{"formula": "CH3CH(CH2)CH3 adsorbed on Al/Ru-terminated RuAl(110)", "xc": "rev-vdW-DF2", "d_min(C–Ru), adsorbate C to surface Ru [Å]": 2.23, "d_min(C–Al), adsorbate C to surface Al [Å]": 2.38, "d_min(H–Ru), adsorbate H to surface Ru [Å]": 1.81, "maximum C-H bond length within the adsorbate [Å]": 1.22, "longest C–C bond in the adsorbed species [Å]": 1.53}